Compound & Space group & Method & Remark & ZrAu2CuZn2–HfAu2CuZn2 mixing energy (P-3m1 endmembers as reference) [meV per atom] \\
\hline
HfZrAu4Cu2Zn4 & C2/m & r2SCAN & doubtful: the cell and its end members may not have kept one structure & 0.308 \\